With r²SCAN, we obtain for a niobium-on-hafnium substitution adjacent to nitrogen in an interstitial position in m-hafnium oxide (remark: Nb_Hf–N_i(-2) can rearrange into a lower defect; Nb_Hf–N_i can rearrange into a lower defect) a metastable E(−/2−) - E_VBM of 1.96 eV.